First-principles data

Formula	System	Method	Remark	Result
an extra He atom in amorphous Ti35Al15N50	mean over cells, without zero-point energy	RPBE on rescaled r2SCAN geometries	not checked against measurements; the glass itself settled at a site, which makes this unsure; a most stable site has a host atom moved to another place, and a lower one may have been missed; a learned potential made the glass	Es at the lowest-energy site per atom, relative to gas-phase He 0.79 eV
additional He atom in a-Ti42Si8N50	in one cell, at the most stable site, with nearby atoms N 2.40, N 2.48, N 2.53, N 2.60, N 2.65, Ti 2.66, Ti 2.89, Ti 3.03, Ti 3.18, Ti 3.19, Ti 3.20, Ti 3.26 Å away, without zero-point energy	PBEsol on rescaled r2SCAN geometries	not checked against measurements; a cell of the glass isn't fully settled; a learned potential made the glass	Es at the lowest-energy site per atom, relative to gas-phase He 0.43 eV
additional C atom in a-W2C	single supercell, most stable site, W neighbour distances 2.05, 2.06, 2.08, 2.08, 2.10 Å, ZPE-uncorrected	RPBE on rescaled r2SCAN geometries	not checked against measurements; a learned potential made the glass	solution energy per atom at the lowest-energy site, referenced to diamond -0.28 eV
additional Cl atom in a-W2C	averaged over supercells, no ZPE correction	RPBE on rescaled r2SCAN geometries	not checked against measurements; a most stable site has a host atom moved to another place, and a lower one may have been missed; a site's energy may be too low, if the glass itself settled; a learned potential made the glass	solution energy E_sol at the lowest-energy site (per atom, referenced to Cl2 gas) 1.99 eV
additional B atom in a-Al60Ti40	averaged over supercells, no ZPE correction	RPBE on rescaled r2SCAN geometries	not checked against measurements; a site's energy may be too low, if the glass itself settled; a most stable site has a host atom moved to another place, and a lower one may have been missed; a learned potential made the glass	ΔE_sol per atom at the most stable site, referenced to α-B (rhombohedral) -0.80 eV; Ea,diff 1.86 eV
an extra O atom in amorphous Ti47N33O20	mean over cells, without zero-point energy	PBEsol on rescaled r2SCAN geometries	not checked against measurements; the glass itself settled at a site, which makes this unsure; a cell of the glass isn't fully settled; a most stable site has a host atom moved to another place, and a lower one may have been missed; a learned potential made the glass	ΔE_sol per atom from triplet O2(g) at the lowest-energy site -4.74 eV
additional S atom in a-WSi2	in one cell, at the most stable site, with nearby atoms Si 2.32, W 2.37, W 2.43, W 2.56, Si 2.58 Å away, without zero-point energy	r²SCAN	not checked against measurements; a most stable site has a host atom moved to another place, and a lower one may have been missed; a learned potential made the glass	ΔE_sol per atom from triplet S2(g) at the lowest-energy site -0.30 eV